Simulation summary

| formula | space group | system | method | remark | result |
|---|---|---|---|---|---|
| W<sub>2</sub>Nb<sub>2</sub>S<sub>7</sub>Te | P1, #1 | - | LDA | - | density of electronic states g(E) within roughly 0.4 eV on either side of the Fermi level 0.490 states/eV per atom |
| Zr<sub>5</sub>C<sub>4</sub>N | C2/m, #12 | Si on the C site (site 2 of 2), substitution level 1/12 | PBEsol | - | density of electronic states g(E) within roughly 0.4 eV on either side of the Fermi level 0.217 states/eV per atom |
| Ga<sub>5</sub>ZnCu<sub>9</sub>Y<sub>3</sub> | R32, #155 | middle dopant–dopant configuration | r2SCAN | - | density of electronic states g(E) within roughly 0.4 eV on either side of the Fermi level 0.444 states/eV per atom; energy change ΔE on forming the pair from isolated defects -0.011 eV |
| ZrTiVN3 | P3m1 | C substituting for N (next to 3 V and 3 Zr), 8.33% C | PBEsol | doubtful: the cells may differ in a second way, such as a distortion that only some of them made, so their differences needn't come from the stated change | density of electronic states g(E) within roughly 0.4 eV on either side of the Fermi level 0.474 states/eV per atom |
| AlZnY<sub>2</sub> | Fm-3m, #225 | neutral Y vacancy, 32-atom host supercell | r2SCAN+SOC | - | density of electronic states g(E) within roughly 0.4 eV on either side of the Fermi level 0.618 states/eV per atom |
| cubic perovskite MoBaO<sub>3</sub> | Pm-3m, #221 | Te on the Mo site, 25% Te-doped | OFR2 | doubtful: the cell's symmetry or starting geometry may have kept it from a lower structure | density of electronic states g(E) within roughly 0.4 eV on either side of the Fermi level 0.357 states/eV per atom |
| Ga<sub>2</sub>NiPd<sub>3</sub>La<sub>2</sub> | P3m1, #156 | neutral Pd self-interstitial, 32-atom host supercell | r2SCAN | doubtful: a label or description may not fit the structure that was computed | density of electronic states g(E) within roughly 0.4 eV on either side of the Fermi level 0.572 states/eV per atom |
| FeTi<sub>3</sub>S<sub>6</sub> | P-31c, #163 | - | r2SCAN | - | density of electronic states g(E) within roughly 0.4 eV on either side of the Fermi level 0.473 states/eV per atom; degree of spin polarisation around E<sub>F</sub> -39.54 %; highest spin moment of any atom 3.434 μ_B |
| AlTa | P6<sub>3</sub>/mmc, #194 | neutral Ta self-interstitial, 36-atom host supercell | r2SCAN+SOC | - | density of electronic states g(E) within roughly 0.4 eV on either side of the Fermi level 0.428 states/eV per atom |
| Ni<sub>5</sub>AuSe<sub>8</sub> | I-4m2, #119 | Te on the Se site (next to 1 Au and 3 Ni), substitution level 1/16 | PBEsol | - | density of electronic states g(E) within roughly 0.4 eV on either side of the Fermi level 0.620 states/eV per atom |
| Pt<sub>5</sub>Mn | C2/m, #12 | neutral Pt-on-Mn antisite defect, 36-atom host supercell | r2SCAN | - | density of electronic states g(E) within roughly 0.4 eV on either side of the Fermi level 1.033 states/eV per atom; degree of spin polarisation around E<sub>F</sub> 3.61 %; M<sub>tot</sub> per cell 4.798 μ_B; highest spin moment of any atom 4.177 μ_B |
| BiSnAu<sub>2</sub> | P-6m2, #187 | Si on the Bi site, substitution level 1/8 | PBEsol | - | density of electronic states g(E) within roughly 0.4 eV on either side of the Fermi level 0.409 states/eV per atom |
| SnGe<sub>8</sub>C | Cm, #8 | In on the Ge site (site 4 of 8), substitution level 1/24 | AM05 | - | density of electronic states g(E) within roughly 0.4 eV on either side of the Fermi level 0.158 states/eV per atom |
| InAg<sub>2</sub>AuCa<sub>4</sub> | R-3m, #166 | Pt on the Au site, substitution level 1/4 | PBEsol | - | density of electronic states g(E) within roughly 0.4 eV on either side of the Fermi level 0.589 states/eV per atom |
| Ag23AuSn8 | P4/mmm | - | rev-vdW-DF2 | doubtful | density of electronic states g(E) within roughly 0.4 eV on either side of the Fermi level 0.289 states/eV per atom |
| BaSi<sub>2</sub> | P6/mmm, #191 | Cs on the Ba site, 4.17% Cs-doped | PBEsol | - | density of electronic states g(E) within roughly 0.4 eV on either side of the Fermi level 0.515 states/eV per atom |
| Sn<sub>3</sub>GaPt<sub>2</sub>Ca<sub>2</sub> | Cm, #8 | neutral Ga-on-Pt antisite defect (next to 3 Ca, 2 Ga and 4 Sn), 32-atom host supercell | optB88-vdW | - | density of electronic states g(E) within roughly 0.4 eV on either side of the Fermi level 0.334 states/eV per atom |
| gamma-Nb<sub>5</sub>Si<sub>3</sub> | - | Li on the Si site, substitution level 1/12 | optPBE-vdW | - | density of electronic states g(E) within roughly 0.4 eV on either side of the Fermi level 0.673 states/eV per atom |
| ZrMoAl6 | P4/mmm | - | vdW-DF-cx | - | density of electronic states g(E) within roughly 0.4 eV on either side of the Fermi level 0.395 states/eV per atom |
| ULiN<sub>2</sub> | I4<sub>1</sub>/amd, #141 | B on the N site, substitution level 1/16 | PBEsol | - | density of electronic states g(E) within roughly 0.4 eV on either side of the Fermi level 0.939 states/eV per atom; degree of spin polarisation around E<sub>F</sub> 52.39 %; M<sub>tot</sub> per cell 6 μ_B; highest spin moment of any atom 0.766 μ_B |
| Ca4Ag16Bi3Sb | P-43m | - | PBEsol | doubtful | density of electronic states g(E) within roughly 0.4 eV on either side of the Fermi level 0.335 states/eV per atom |
| Sc2CuSi3 | Fmmm | Lu substituting for Sc (next to 2 Cu and 10 Si), 1 in 12 | HSEsol | - | density of electronic states g(E) within roughly 0.4 eV on either side of the Fermi level 0.257 states/eV per atom |
| TiTe2 | P63mc | neutral H interstitial, 24-atom cell | HSEsol | - | density of electronic states g(E) within roughly 0.4 eV on either side of the Fermi level 0.264 states/eV per atom |
| MoZr<sub>5</sub> | P4/mmm, #123 | Ta on the Zr site (next to 4 Mo and 9 Zr), substitution level 1/20 | HSE03 | - | density of electronic states g(E) within roughly 0.4 eV on either side of the Fermi level 1.229 states/eV per atom |